Relaxed structures from a DFT study of these cases:
- a bilayer of α-In2Se3-type Ga2Te3 (fourfold side down) in AbBcA BaAcB stacking; sites lettered from the bottom, anions in capitals
- a bilayer of α-In2Se3-type Ga2Te3 (fourfold side down) in AbBcA CbBaC stacking; sites lettered from the bottom, anions in capitals
- a bilayer of α-In2Se3-type Ga2Te3 (fourfold side down) in AbBcA AcCbA stacking; sites lettered from the bottom, anions in capitals
- a bilayer of α-In2Se3-type Ga2Te3 (fourfold side down) sliding from AbBcA BaAcB to AbBcA CbBaC stacking; sites lettered from the bottom, anions in capitals

They can include metastable forms, forms that only their symmetry keeps from distorting, and reference structures, such as a clean host or a free molecule. Many lattices were held, and may come from another functional.

A free-standing sheet (4 Ga and 6 Te atoms), relaxed in r2SCAN+rVV10:
10
Lattice="3.5448 -2.0466 0 3.5448 2.0466 0 0 0 31" pbc="T T F"
Te 0 0 6.487
Ga 2.363 0 7.73
Te 2.363 0 10.276
Ga 4.726 0 11.988
Te 0 0 13.375
Te 0 0 17.626
Ga 4.726 0 18.865
Te 4.726 0 21.416
Ga 2.363 0 23.133
Te 0 0 24.518

A free-standing sheet (4 Ga and 6 Te atoms), relaxed in r2SCAN+rVV10 with the layers' lateral shift held:
10
Lattice="3.5448 -2.0466 0 3.5448 2.0466 0 0 0 31" pbc="T T F"
Te 1.173 0 6.584
Ga 3.593 0 7.843
Te 2.421 0 10.091
Ga 3.523 0 12.395
Te 5.832 0 13.66
Te 0.17 0 17.44
Ga 4.849 0 18.688
Te 5.865 0 21.001
Ga 4.58 0 23.22
Te 2.261 0 24.493

A free-standing sheet (4 Ga and 6 Te atoms), relaxed in r2SCAN+rVV10:
10
Lattice="3.5448 -2.0466 0 3.5448 2.0466 0 0 0 31" pbc="T T F"
Te 0 0 6.881
Ga 2.363 0 8.123
Te 2.363 0 10.671
Ga 4.726 0 12.381
Te 0 0 13.768
Te 2.363 0 17.231
Ga 0 0 18.47
Te 0 0 21.023
Ga 4.726 0 22.74
Te 2.363 0 24.126

A free-standing sheet (4 Ga and 6 Te atoms), relaxed in r2SCAN+rVV10 with the layers' lateral shift held:
10
Lattice="3.5448 -2.0466 0 3.5448 2.0466 0 0 0 31" pbc="T T F"
Te 1.089 0 6.674
Ga 3.5 0 7.925
Te 2.415 0 10.211
Ga 3.606 0 12.478
Te 5.932 0 13.746
Te 1.831 0 17.344
Ga 6.504 0 18.598
Te 0.54 0 20.871
Ga 6.47 0 23.151
Te 4.151 0 24.416

A free-standing sheet (4 Ga and 6 Te atoms), relaxed in r2SCAN+rVV10 with the layers' lateral shift held:
10
Lattice="3.5448 -2.0466 0 3.5448 2.0466 0 0 0 31" pbc="T T F"
Te 6.939 0 6.877
Ga 2.214 0 8.119
Te 2.364 0 10.66
Ga 4.881 0 12.381
Te 0.144 0 13.768
Te 2.444 0 17.184
Ga 0.032 0 18.432
Te 1.128 0 20.727
Ga 7.039 0 23
Te 4.718 0 24.267

A free-standing sheet (4 Ga and 6 Te atoms), relaxed in r2SCAN+rVV10 with the layers' lateral shift held:
10
Lattice="3.5448 -2.0466 0 3.5448 2.0466 0 0 0 31" pbc="T T F"
Te 1.113 0 6.706
Ga 3.523 0 7.958
Te 2.417 0 10.235
Ga 3.586 0 12.509
Te 5.903 0 13.777
Te 3.037 0 17.315
Ga 0.622 0 18.567
Te 1.722 0 20.848
Ga 0.538 0 23.117
Te 5.306 0 24.383

A free-standing sheet (4 Ga and 6 Te atoms), relaxed in r2SCAN+rVV10:
10
Lattice="3.5448 -2.0466 0 3.5448 2.0466 0 0 0 31" pbc="T T F"
Te 0 0 6.9
Ga 2.363 0 8.142
Te 2.363 0 10.69
Ga 4.726 0 12.394
Te 0 0 13.784
Te 4.726 0 17.215
Ga 2.363 0 18.45
Te 2.363 0 21.006
Ga 0 0 22.724
Te 4.726 0 24.111

A free-standing sheet (4 Ga and 6 Te atoms), relaxed in r2SCAN+rVV10 with the layers' lateral shift held:
10
Lattice="3.5448 -2.0466 0 3.5448 2.0466 0 0 0 31" pbc="T T F"
Te 6.991 0 6.896
Ga 2.266 0 8.138
Te 2.367 0 10.684
Ga 4.822 0 12.388
Te 0.097 0 13.781
Te 4.797 0 17.166
Ga 2.39 0 18.41
Te 3.488 0 20.709
Ga 2.322 0 22.989
Te 0.001 0 24.255

A free-standing sheet (4 Ga and 6 Te atoms), relaxed in rev-vdW-DF2:
10
Lattice="3.5668 -2.0593 0 3.5668 2.0593 0 0 0 32" pbc="T T F"
Te 0 0 6.977
Ga 2.378 0 8.242
Te 2.378 0 10.818
Ga 4.756 0 12.531
Te 0 0 13.94
Te 0 0 18.06
Ga 4.756 0 19.323
Te 4.756 0 21.905
Ga 2.378 0 23.626
Te 0 0 25.031

A free-standing sheet (4 Ga and 6 Te atoms), relaxed in rev-vdW-DF2 with the layers' lateral shift held:
10
Lattice="3.5668 -2.0593 0 3.5668 2.0593 0 0 0 32" pbc="T T F"
Te 1.076 0 7.243
Ga 3.505 0 8.516
Te 2.395 0 10.821
Ga 3.666 0 13.087
Te 6.004 0 14.379
Te 1.288 0 17.745
Ga 6.044 0 19.017
Te 5.974 0 21.59
Ga 3.455 0 23.328
Te 1.074 0 24.725

A free-standing sheet (4 Ga and 6 Te atoms), relaxed in rev-vdW-DF2:
10
Lattice="3.5668 -2.0593 0 3.5668 2.0593 0 0 0 32" pbc="T T F"
Te 0 0 7.393
Ga 2.378 0 8.657
Te 2.378 0 11.233
Ga 4.756 0 12.944
Te 0 0 14.356
Te 2.378 0 17.636
Ga 0 0 18.901
Te 0 0 21.488
Ga 4.756 0 23.216
Te 2.378 0 24.627

A free-standing sheet (4 Ga and 6 Te atoms), relaxed in rev-vdW-DF2 with the layers' lateral shift held:
10
Lattice="3.5668 -2.0593 0 3.5668 2.0593 0 0 0 32" pbc="T T F"
Te 1.058 0 7.216
Ga 3.485 0 8.487
Te 2.391 0 10.797
Ga 3.685 0 13.051
Te 6.026 0 14.349
Te 1.759 0 17.747
Ga 6.442 0 19.036
Te 0.574 0 21.273
Ga 6.589 0 23.605
Te 4.254 0 24.89

A free-standing sheet (4 Ga and 6 Te atoms), relaxed in rev-vdW-DF2 with the layers' lateral shift held:
10
Lattice="3.5668 -2.0593 0 3.5668 2.0593 0 0 0 32" pbc="T T F"
Te 7.109 0 7.404
Ga 2.354 0 8.668
Te 2.368 0 11.246
Ga 4.783 0 12.954
Te 0.031 0 14.369
Te 2.403 0 17.591
Ga 7.094 0 18.874
Te 1.173 0 21.147
Ga 7.127 0 23.455
Te 4.792 0 24.744

A free-standing sheet (4 Ga and 6 Te atoms), relaxed in rev-vdW-DF2 with the layers' lateral shift held:
10
Lattice="3.5668 -2.0593 0 3.5668 2.0593 0 0 0 32" pbc="T T F"
Te 0.238 0 7.405
Ga 2.616 0 8.669
Te 2.353 0 11.231
Ga 4.539 0 12.965
Te 6.899 0 14.376
Te 4.493 0 17.613
Ga 2.116 0 18.871
Te 1.804 0 21.439
Ga 6.181 0 23.248
Te 3.835 0 24.636

A free-standing sheet (4 Ga and 6 Te atoms), relaxed in rev-vdW-DF2:
10
Lattice="3.5668 -2.0593 0 3.5668 2.0593 0 0 0 32" pbc="T T F"
Te 0 0 7.419
Ga 2.378 0 8.684
Te 2.378 0 11.263
Ga 4.756 0 12.963
Te 0 0 14.382
Te 4.756 0 17.614
Ga 2.378 0 18.873
Te 2.378 0 21.464
Ga 0 0 23.189
Te 4.756 0 24.6

A free-standing sheet (4 Ga and 6 Te atoms), relaxed in rev-vdW-DF2 with the layers' lateral shift held:
10
Lattice="3.5668 -2.0593 0 3.5668 2.0593 0 0 0 32" pbc="T T F"
Te 7.052 0 7.428
Ga 2.297 0 8.693
Te 2.381 0 11.271
Ga 4.833 0 12.971
Te 0.082 0 14.392
Te 4.759 0 17.568
Ga 2.323 0 18.844
Te 3.544 0 21.117
Ga 2.395 0 23.44
Te 0.059 0 24.727

A free-standing sheet (4 Ga and 6 Te atoms), relaxed in optB86b-vdW:
10
Lattice="3.5587 -2.0546 0 3.5587 2.0546 0 0 0 32" pbc="T T F"
Te 0 0 6.984
Ga 2.372 0 8.25
Te 2.372 0 10.823
Ga 4.745 0 12.533
Te 0 0 13.943
Te 0 0 18.057
Ga 4.745 0 19.321
Te 4.745 0 21.9
Ga 2.372 0 23.618
Te 0 0 25.024

A free-standing sheet (4 Ga and 6 Te atoms), relaxed in optB86b-vdW with the layers' lateral shift held:
10
Lattice="3.5587 -2.0546 0 3.5587 2.0546 0 0 0 32" pbc="T T F"
Te 1.22 0 7.112
Ga 3.663 0 8.399
Te 2.396 0 10.628
Ga 3.505 0 12.961
Te 5.823 0 14.253
Te 0.175 0 17.862
Ga 4.862 0 19.137
Te 5.93 0 21.457
Ga 4.577 0 23.673
Te 2.249 0 24.973

A free-standing sheet (4 Ga and 6 Te atoms), relaxed in optB86b-vdW:
10
Lattice="3.5587 -2.0546 0 3.5587 2.0546 0 0 0 32" pbc="T T F"
Te 0 0 7.396
Ga 2.372 0 8.662
Te 2.372 0 11.235
Ga 4.745 0 12.943
Te 0 0 14.355
Te 2.372 0 17.638
Ga 0 0 18.904
Te 0 0 21.488
Ga 4.745 0 23.212
Te 2.372 0 24.622

A free-standing sheet (4 Ga and 6 Te atoms), relaxed in optB86b-vdW with the layers' lateral shift held:
10
Lattice="3.5587 -2.0546 0 3.5587 2.0546 0 0 0 32" pbc="T T F"
Te 0.466 0 7.387
Ga 2.846 0 8.65
Te 2.332 0 11.161
Ga 4.312 0 12.996
Te 6.651 0 14.378
Te 1.799 0 17.613
Ga 6.479 0 18.9
Te 0.585 0 21.159
Ga 6.519 0 23.46
Te 4.191 0 24.75

A free-standing sheet (4 Ga and 6 Te atoms), relaxed in optB86b-vdW with the layers' lateral shift held:
10
Lattice="3.5587 -2.0546 0 3.5587 2.0546 0 0 0 32" pbc="T T F"
Te 7.089 0 7.412
Ga 2.344 0 8.678
Te 2.363 0 11.252
Ga 4.776 0 12.957
Te 0.036 0 14.372
Te 2.404 0 17.59
Ga 7.084 0 18.875
Te 1.179 0 21.145
Ga 7.1 0 23.441
Te 4.772 0 24.733

A free-standing sheet (4 Ga and 6 Te atoms), relaxed in optB86b-vdW with the layers' lateral shift held:
10
Lattice="3.5587 -2.0546 0 3.5587 2.0546 0 0 0 32" pbc="T T F"
Te 0.227 0 7.416
Ga 2.601 0 8.681
Te 2.347 0 11.241
Ga 4.539 0 12.97
Te 6.894 0 14.381
Te 4.481 0 17.616
Ga 2.109 0 18.876
Te 1.761 0 21.435
Ga 6.189 0 23.221
Te 3.847 0 24.616

A free-standing sheet (4 Ga and 6 Te atoms), relaxed in optB86b-vdW:
10
Lattice="3.5587 -2.0546 0 3.5587 2.0546 0 0 0 32" pbc="T T F"
Te 0 0 7.427
Ga 2.372 0 8.694
Te 2.372 0 11.269
Ga 4.745 0 12.966
Te 0 0 14.385
Te 4.745 0 17.611
Ga 2.372 0 18.871
Te 2.372 0 21.459
Ga 0 0 23.18
Te 4.745 0 24.592

A free-standing sheet (4 Ga and 6 Te atoms), relaxed in optB86b-vdW with the layers' lateral shift held:
10
Lattice="3.5587 -2.0546 0 3.5587 2.0546 0 0 0 32" pbc="T T F"
Te 7.038 0 7.438
Ga 2.294 0 8.704
Te 2.377 0 11.278
Ga 4.819 0 12.975
Te 0.08 0 14.396
Te 4.75 0 17.567
Ga 2.318 0 18.845
Te 3.544 0 21.112
Ga 2.383 0 23.425
Te 0.053 0 24.715

A free-standing sheet (4 Ga and 6 Te atoms), relaxed in LDA:
10
Lattice="3.4968 -2.0189 0 3.4968 2.0189 0 0 0 31" pbc="T T F"
Te 0 0 6.631
Ga 2.331 0 7.875
Te 2.331 0 10.41
Ga 4.662 0 12.082
Te 0 0 13.471
Te 0 0 17.527
Ga 4.662 0 18.769
Te 4.662 0 21.311
Ga 2.331 0 22.993
Te 0 0 24.379

A free-standing sheet (4 Ga and 6 Te atoms), relaxed in LDA with the layers' lateral shift held:
10
Lattice="3.4968 -2.0189 0 3.4968 2.0189 0 0 0 31" pbc="T T F"
Te 1.011 0 6.959
Ga 3.388 0 8.209
Te 2.317 0 10.485
Ga 3.656 0 12.665
Te 5.946 0 13.944
Te 1.198 0 17.163
Ga 5.86 0 18.416
Te 5.855 0 20.951
Ga 3.455 0 22.639
Te 1.115 0 24.017

A free-standing sheet (4 Ga and 6 Te atoms), relaxed in LDA:
10
Lattice="3.4968 -2.0189 0 3.4968 2.0189 0 0 0 31" pbc="T T F"
Te 0 0 7.084
Ga 2.331 0 8.327
Te 2.331 0 10.864
Ga 4.662 0 12.532
Te 0 0 13.929
Te 2.331 0 17.06
Ga 0 0 18.307
Te 0 0 20.856
Ga 4.662 0 22.547
Te 2.331 0 23.943

A free-standing sheet (4 Ga and 6 Te atoms), relaxed in LDA with the layers' lateral shift held:
10
Lattice="3.4968 -2.0189 0 3.4968 2.0189 0 0 0 31" pbc="T T F"
Te 0.228 0 7.086
Ga 2.559 0 8.328
Te 2.305 0 10.849
Ga 4.46 0 12.544
Te 6.766 0 13.935
Te 1.839 0 17.041
Ga 6.446 0 18.303
Te 0.6 0 20.557
Ga 6.318 0 22.766
Te 4.029 0 24.039

A free-standing sheet (4 Ga and 6 Te atoms), relaxed in LDA with the layers' lateral shift held:
10
Lattice="3.4968 -2.0189 0 3.4968 2.0189 0 0 0 31" pbc="T T F"
Te 6.971 0 7.099
Ga 2.309 0 8.342
Te 2.326 0 10.879
Ga 4.685 0 12.545
Te 0.027 0 13.943
Te 2.363 0 17.026
Ga 6.963 0 18.293
Te 1.178 0 20.52
Ga 6.966 0 22.766
Te 4.677 0 24.035

A free-standing sheet (4 Ga and 6 Te atoms), relaxed in LDA with the layers' lateral shift held:
10
Lattice="3.4968 -2.0189 0 3.4968 2.0189 0 0 0 31" pbc="T T F"
Te 0.147 0 7.11
Ga 2.478 0 8.353
Te 2.307 0 10.884
Ga 4.534 0 12.55
Te 6.852 0 13.952
Te 4.372 0 17.029
Ga 2.036 0 18.267
Te 1.779 0 20.805
Ga 6.095 0 22.564
Te 3.785 0 23.934

A free-standing sheet (4 Ga and 6 Te atoms), relaxed in LDA:
10
Lattice="3.4968 -2.0189 0 3.4968 2.0189 0 0 0 31" pbc="T T F"
Te 0 0 7.131
Ga 2.331 0 8.375
Te 2.331 0 10.913
Ga 4.662 0 12.567
Te 0 0 13.973
Te 4.662 0 17.021
Ga 2.331 0 18.26
Te 2.331 0 20.814
Ga 0 0 22.499
Te 4.662 0 23.894

A free-standing sheet (4 Ga and 6 Te atoms), relaxed in LDA with the layers' lateral shift held:
10
Lattice="3.4968 -2.0189 0 3.4968 2.0189 0 0 0 31" pbc="T T F"
Te 6.954 0 7.135
Ga 2.292 0 8.378
Te 2.333 0 10.917
Ga 4.698 0 12.568
Te 0.042 0 13.976
Te 4.652 0 16.99
Ga 2.265 0 18.25
Te 3.496 0 20.473
Ga 2.35 0 22.748
Te 0.058 0 24.015

A free-standing sheet (4 Ga and 6 Te atoms), relaxed in r2SCAN+rVV10 with the layers' lateral shift held:
10
Lattice="3.5448 -2.0466 0 3.5448 2.0466 0 0 0 31" pbc="T T F"
Te 3.388 1.832 6.796
Ga 2.207 -0.215 8.036
Te 2.362 0.011 10.564
Ga 4.883 0.201 12.319
Te 3.702 -1.828 13.695
Te 2.459 0.297 17.131
Ga 3.6 -1.766 18.385
Te 4.604 -1.152 20.65
Ga 3.512 -1.508 22.929
Te 4.731 0.547 24.188
